DFT results

O$_4$VYb (Cmcm) | r²SCAN | mass per unit volume: 5.53 g/cm3 | signed distance to the hull of all other phases (positive above): 60 meV per atom | E$_{coh}$: 6.01 eV per atom
FeO$_4$Ra$_2$ (C2/m) | r²SCAN | weight fraction released as O$_2$ in the first step: 1.4 %
Na$_2$S$_4$SnZr (Cmmm) | r²SCAN | magnetic moment: 0.00 Bohr magnetons per atom
InPtTm (P-62m) | PBE | volume per atom: 21.4 Å³/atom
F$_{12}$Mn$_2$Zn$_3$ (C2/m) | r²SCAN+U+rVV10 | mass per unit volume: 4.35 g/cm3 | signed distance to the hull of all other phases (positive above): 29 meV per atom
Co$_2$O$_5$P (C2/c) | r²SCAN+U | volume per atom: 10.8 Å³/atom
LiS$_8$Sc$_5$ (P-1) | r²SCAN | theoretical min. direct gap: 2.02 eV
Cu$_2$F$_6$Rb (I4$_1$/amd) | r²SCAN | magnetic moment: 0.00 Bohr magnetons per atom
antiperovskite BiCa$_3$N | r²SCAN | mass per unit volume: 4.89 g/cm3 | E$_{coh}$: 3.88 eV per atom
Ga$_3$Mg$_2$Zn (P6$_3$/mmc) | LDA | volume per atom: 17.1 Å³/atom
CaIn2Te4 (I-4) | HSE06 | theoretical min. direct gap: 2.30 eV
BiKO$_8$S$_2$ (R32) | HSE06 | volume per atom: 15.6 Å³/atom